Calculated properties

Q: What does DFT-PBEsol give for orthorhombic Au2HgTe2 in Pmmn?
A: The formation energy is 0.00 eV atom⁻¹.

Q: What does vdW-DF3-opt2 give for tetragonal Ti5Ru in P4/mmm?
A: The formation energy is -0.22 eV atom⁻¹.

Q: What does PET-MAD-S 1.6 (machine-learned potential) give for rhombohedral Rb4ZnSb2 in R-3m?
A: The formation energy is -0.57 eV atom⁻¹.

Q: What does vdW-DF3-opt1 give for Na4TlI5 in Immm?
A: The formation energy is -1.41 eV atom⁻¹.

Task: estimate the r2SCAN+SOC result for BaGa4Zn3 in P4/mmm.
Answer: formation energy -0.25 eV atom⁻¹

Task: estimate the DFT-r2SCAN result for orthorhombic CsHg2InSe4 in I222.
Answer: formation energy -0.71 eV atom⁻¹

Task: estimate the DFT-HSE06 result for rhombohedral BaHfAs2 in R-3m.
Answer: formation energy -1.24 eV atom⁻¹

Q: What does MACE-MPA-0+D3(BJ) (machine-learned potential) give for orthorhombic GaAlB2P4 in Amm2?
A: The formation energy is -0.22 eV atom⁻¹.